Simulation summary

Within r2SCAN, Hf₂Cr₄Ge₅ in Ibam, #72 is found to have a DOS at EF of 0.56 per eV per atom.

Within r2SCAN, Sc₃AsP₂ in Pnma, #62 is found to have a DOS at EF of 0.11 per eV per atom.

Within r2SCAN, Ti3InC in Cmcm is found to have a DOS at EF of 0.72 per eV per atom.

ScCoIrB₂ in I-4m2, #119 was studied in r2SCAN, where its DOS at EF equals 0.37 per eV per atom.

Within r2SCAN, Ca₂Cu₃AgAl₄ in P-4m2, #115 is found to have a DOS at EF of 0.48 per eV per atom.

Within r2SCAN, ScNiRhSn in F-43m, #216 is found to have a DOS at EF of 0.49 per eV per atom.

Within r2SCAN, Co₂RhIr in P4mm, #99 is found to have a DOS at EF of 1.10 per eV per atom.

Sr₂LaPt₉ in R-3m, #166 was studied in r2SCAN, where its DOS at EF equals 0.61 per eV per atom.